First-principles data

r2SCAN predicts that HfMgSc6 (P4/mmm) has a shear modulus of 31.6 GPa, a Young's modulus of 80.1 GPa, a Poisson ratio of 0.27, a density of 4.05 g/cm³, a hydrostatic bulk modulus of 57.2 GPa and a universal anisotropy index of 1.6. r2SCAN predicts that Y4AsS3 (I4/mmm) (remark: metallic, and in good metals electrons carry most of the heat) has an electronic thermal conductivity by Wiedemann Franz at 300 K of 34 W/(m K), a bulk over shear modulus of 1.72, a longitudinal sound speed of 5.79 km/s, a transverse sound speed of 3.31 km/s, a mean sound speed of 3.68 km/s, a Debye temperature of 391 K and a minimum lattice thermal conductivity of 0.88 W/(m K). r2SCAN predicts that NiY3Ge3 (C2/m) has a volume of 21 Å³ per atom. r2SCAN+U+rVV10 gives TiFrBr3 (C2/m) a shear modulus of 8.8 GPa, a Young's modulus of 22.7 GPa, a Poisson ratio of 0.29, a density of 5.13 g/cm³, a hydrostatic bulk modulus of 18.2 GPa and a universal anisotropy index of 1.3. r2SCAN shifted to the HSE06 gap+SOC gives HfCs2IBr5 (I4mm) a refractive index at long wavelengths of 1.91, an electronic permittivity of 3.65, a refractive index at 589 nm of 1.98, a birefringence at long wavelengths of 0.030, a birefringence at 589 nm of 0.042 and a Abbe number of 18. r2SCAN+U predicts that grattarolaite (Fe3O7P) (R3m) has a hole mass (in the ab plane) of 3.1 m_e and a hole mass (along c) of 2.0 m_e. r2SCAN shifted to the HSE06 gap+SOC gives PbSr3Se4 (Pmmm) a refractive index at long wavelengths of 2.60, an electronic permittivity of 6.75, a refractive index at 589 nm of 3.33, a birefringence at long wavelengths of 0.265, a birefringence at 589 nm of 1.436 and an onset of direct absorption at 1 per μm of 2.04 eV. r2SCAN predicts that InCoFeNb (F-43m) has a mean Bader basin volume (Nb) of 14.8 Å³, a mean Bader basin volume (Fe) of 13.9 Å³, a mean Bader basin volume (Co) of 14.0 Å³ and a mean Bader basin volume (In) of 16.6 Å³.